[DFT-r2SCAN] Zr3C2N (P-31m, no. 162), (10-10) face, thickness t = 9.7 Å (remark: doubtful: it includes the strain energy of another functional's geometry): surface energy σ = 2.83 J/m2
[DFT-PBE] MgHgZnTe3 (P3m1, no. 156), (11-20) face, thickness t = 6.7 Å (remark: doubtful: it includes the strain energy of another functional's geometry): surface energy σ = 0.28 J/m2